Calculated properties

We ran LAK + Landauer transport on fcc-Ir(111)/S/fcc-Ir(111) with an interfacial S areal density of 12.1 nm⁻² (listed from the bottom up, close-packed rows parallel, the two leads aligned) (remark: the same calculation in r2SCAN missed its lab check on sharp joins of pure metals; an idealized interface) and found that its specific resistance is 0.913 fΩ m², its 1 − T̄ (T̄ = mean electron transmission probability) is 62.9 % and its Landauer conductance per unit cross-sectional area is 0.6895 ×10¹⁵ S/m².
When Sc-substituted wurtzite AlN (8.33% cation-site substitution) ((0001) film at +2% biaxial strain, one quasi-random Al44Sc4N48 cell) is calculated with DFT (PBEsol) (remark: the same calculation in r2SCAN+rVV10 missed its lab check), the squared thickness-mode coupling factor k_t² is 18.2 %.
When gaseous SnH(NH2)⁻ (doublet, anion of: amidohydridotin) is calculated with ωB97X-D3(BJ), the E_ZPE is 0.793 eV, the lowest normal-mode frequency (harmonic) is 216 cm⁻¹ and the highest harmonic frequency is 3605 cm⁻¹.
When an O atom (bonded to 2 In and 2 Ga at 1.87 to 2.34 Å) in low-density amorphous structure of InGaZnO4 at 5.53 grams per cubic centimetre (defect-free, quenched sample 2) is calculated with DFT (r2SCAN) (remark: such values missed their lab check; a learned potential made the glass), the oxygen-17 quadrupolar coupling C_Q is 2.91 MHz and the quadrupolar asymmetry is 0.55.
We ran DFT (PBEsol) on Mg replacing Ga in α-Ga2O3 (R-3c) (charge -1) and found that its distance between Mg and its 3 nearest O neighbours is 2.00 angstrom, its Mg–O stretching force constant for the 3 nearest O neighbors is 4.7 eV/Å², its Mg–O distance (4th to 6th nearest O atoms) is 2.12 angstrom and its radial spring constant between magnesium and the 4th to 6th closest oxygen atoms is 1.4 eV/Å².
We ran rev-vdW-DF2//r2SCAN+rVV10 on the removal of one surface atom as CoF3(g) on initially bare CoSi2(111), ending in a Si-Co-Si trilayer, after adsorbing 24.6 F per nm² (1.10 nm² cell) (remark: not checked against measurements; a rebuilt layer, which a real surface needn't reach; an upper bound) and found that its energy cost of removal at the easiest site found, with any ligands abstracted from the surface is 7.89 eV.
When V_O with NH added, near the amorphous HfO2/amorphous In2O3 interface (2.4 Å into the amorphous In2O3 from interface 1) is calculated with TASK (remark: one site in one model; shallow levels aren't counted; the passivant doesn't stay bonded at the defect; includes a wider rearrangement of the stack; its depth differs with its charge), the preferred charge state for a Fermi level at the valence band top of amorphous In2O3 is 4 e and the charge state of lowest formation energy at the conduction band minimum of amorphous In2O3 is 0.00 e.
When the reaction SiHClBrI(g) + e⁻ → SiHClBr⁺(g) + I⁻(g) + e⁻ is calculated with ωB97M-V//ωB97X-D3(BJ) (remark: not checked against measurements), the thermochemical threshold at 0 K is 7.77 eV.
We ran r2SCAN molecular dynamics on one impact of a neutral 8 eV He atom on pristine W(100) (incident along the normal, on a line that passes 1.46 Å from W at the top and 1.59 Å from W at the top, slab at 0 K, depths below the host's highest atom, negative above it) (remark: one trajectory, not a mean) and found that its projectile depth d(t = 24.5 fs) is 0.12 angstrom, its projectile depth d(t = 28 fs) is -0.01 angstrom, its projectile depth d(t = 37.1 fs) is -0.99 angstrom, its projectile depth d(t = 44.4 fs) is -2.10 angstrom, its projectile depth d(t = 47.9 fs) is -2.67 angstrom and its projectile depth d(t = 54.9 fs) is -3.80 angstrom.
When the gas-phase dissociative electron attachment e⁻ + triaz → (CH3)2CHNNN + iPr⁻ (parent molecule: the neutral radical of the 1,3-diisopropyltriazenido ligand) is calculated with PBE0-D3(BJ)//ωB97X-D3(BJ) (remark: not checked against measurements), the thermochemical threshold at 0 K is 1.08 eV.
We ran DLPNO-CCSD(T)/CBS//B3LYP-D4 plus ωB97M-V/SMD solvation on the reaction in water from reactants SiF(NH2)2(NHSiH3) and H2SO4 to products SiH3(NH2) and SiF(NH2)2(OS(O)2(OH)) (undissociated molecules at 1 mol/L in pure water, no explicit solvent) (remark: checked against only a few measurements) and found that its ΔG of reaction (25 °C) is -80.8 kJ mol⁻¹.
When the reaction Hf(NMe2)4 → C8H23HfN4* + H* (by C-H scission; Hf(NMe2)4 = tetrakis(dimethylamido)hafnium) at a full inhibitor layer of butanal (bound by butanal → C4H7O* + ½ H2; 5.9 per nm²) on pristine Mo(110) (1.54 nm² cell) is calculated with rev-vdW-DF2//r2SCAN+rVV10 (remark: not checked against measurements; a higher saddle may lie on the way), the transition-state level, with the zero of energy at the separated reactants is 2.83 eV, the transition-state energy relative to the adsorbed state is 3.35 eV and the change in transition-state energy due to the inhibitor (inhibited − uninhibited, most favorable site on each) is 5.65 eV.
We ran r2SCAN-D4//ωB97X-D3(BJ) on the gas-phase protolysis RhCl(CO)2 + N2H4 → Rh(NH2NH)(CO)2 + HCl (remark: the same calculation in ωB97M-V missed its lab check on transition metals' reaction enthalpies) and found that its molar reaction enthalpy Δ_rH at T = 298 K is -20.1 kJ mol⁻¹.
When the gas-phase dissociative electron attachment e⁻ + Cu(acac)(PF3) → Cu(PF3) + acac⁻ (acac: acetylacetonato) is calculated with PBE0-D3(BJ)//ωB97X-D3(BJ) (remark: not checked against measurements), the thermochemical threshold at 0 K is 1.70 eV.
When the reaction Hf(NMe2)4 → Hf(NMe2)3* + NMe2* (Hf(NMe2)4 = tetrakis(dimethylamido)hafnium) at a full inhibitor layer of butanoic acid (bound by nPrCOOH → C4H7O2* + ½ H2; 6.3 per nm²) on pristine Ru(0001) (1.57 nm² cell) is calculated with rev-vdW-DF2//r2SCAN+rVV10 (remark: not checked against measurements; a structure isn't fully relaxed; a surface atom is drawn up, over an unknown barrier; from a constrained structure, not a true saddle; the inhibitors move aside, over an unknown barrier), the transition-state level, with the zero of energy at the separated reactants is 6.83 eV, the transition-state energy relative to the adsorbed state is 7.31 eV and the change in transition-state energy due to the inhibitor (inhibited − uninhibited, most favorable site on each) is 9.39 eV.
When a free-standing (-101) film of 4 cation layers cut from monoclinic (P21/c) Hf0.5Zr0.5O2 (Hf and Zr in alternate planes, bare) is calculated with r2SCAN+rVV10 (remark: not checked against measurements; the film left that phase as it relaxed, and what it became depends on the search), the eff. coordination no., cation layer 1 from the surface, avg. of both faces is 5.0 and the eff. coordination no., cation layer 2 from the surface, avg. of both faces is 7.2.
We ran HSE06 on r2SCAN geometries on an In atom (bonded to 6 O at 2.05 to 2.42 Å) in amorphous In-Ga-O with In:Ga = 3:1 (defect-free, quenched sample 3) (remark: such values missed their lab check, which had only other elements; a learned potential made the glass) and found that its indium-115 quadrupolar coupling C_Q is -381 MHz.
When randomly placed interstitial N atoms in TiSi2 (Fddd) (6.2 per 100 lattice sites) is calculated with DFT (PBEsol), the calculated density is 4.12 g/cc and the (V − V_perfect)/V_perfect at equal number of lattice sites (uncertainty ≥ 0.5 pp) is 3.9 %.
When NH2 adsorbed on AlN(0001), with NH2 on three in four of the top Al atoms and NH3 on the rest (coverage 1.00 per nm², intact) is calculated with rev-vdW-DF2//r2SCAN+rVV10 (remark: not checked against measurements; the slab has an unscreened polarization field), the adsorption energy E_ads (negative = exothermic) is -0.28 eV.
When the process e⁻ + Os(OH) → Os⁻ + OH (DEA, gas phase) is calculated with r2SCAN-D4//ωB97X-D3(BJ) (remark: not checked against measurements), the thermochemical threshold at 0 K is 2.83 eV.
We ran binary-encounter-Bethe (BEB) theory on Hartree-Fock orbitals with an ωB97M-V threshold on gaseous WOCl2 (name: dichlorooxotungsten) (remark: not checked against measurements; Hartree-Fock's electronic state may differ from DFT's; a ground state's spin is unsure) and found that its k_ion (Maxwellian electrons, k_BT = 2 eV) is 1.8e-16 m³/s, its k_ion (Maxwellian electrons, k_BT = 3 eV) is 1.7e-15 m³/s, its k_ion (Maxwellian electrons, k_BT = 5 eV) is 1.3e-14 m³/s and its k_ion (Maxwellian electrons, k_BT = 10 eV) is 7.2e-14 m³/s.
When the transition state for conversion of RuF5 and N2H4 into Ru(NH2NH)F4 and HF by homogeneous vapor-phase protonolysis (doublet path) is calculated with ωB97X-D3(BJ), the length of the developing hydrogen–fluorine bond is 1.34 angstrom and the MBO of the forming H–F bond is 0.31.
We ran rev-vdW-DF2 on the elementary step Si(CH3)2* + * → SiCH3* + CH3* on Cu(111) and found that its breaking Si-C bond distance at the TS is 2.76 angstrom, its imaginary frequency of the transition state (magnitude, rigid slab) is 118 cm⁻¹, its q_ads(TS), net Bader charge is 0.21 e and its zero-point energy contribution to the forward activation barrier is -0.02 eV.
We ran ωB97M-V without VV10//ωB97X-D3(BJ) on gaseous P(NCO)3 (name: tris(isocyanato)phosphine) (remark: not checked against measurements) and found that its electronic contribution to the mean static polarizability is 13.7 Å3.